First-principles data

HCl on non-crystalline SiO2 with 2.1 O–SiMe3 and 2.1 OH per nm², non-dissociative adsorption, θ = 0.69 nm⁻² by RPBE-D3//r2SCAN+rVV10 (remark: not checked against measurements; one small patch, and a learned potential made the glass; the surface is metastable, as it has a lower form) → adsorption energy, defined as E(adsorbate/surface) − E(surface) − E(free adsorbate) -0.37 eV